First-principles data

[r2SCAN on HSE06 geometries] polar orthorhombic HfO2 (Pca2_1, no. 29), pair made of scandium incorporated on the hafnium sublattice and an oxygen vacancy (Sc_{Hf}–V_{O}), charge +2, spin 1/2, on the O site with 3 Hf at a mean 2.10 Å, about C1 symmetry, nucleus: Sc with 6 O at 2.05 to 2.26 Å, part of the defect, 2.26 Å from the atom with the most spin (remark: the electron may be partly the host's own): net spin on the atom (in its Voronoi cell) = -0.009 electrons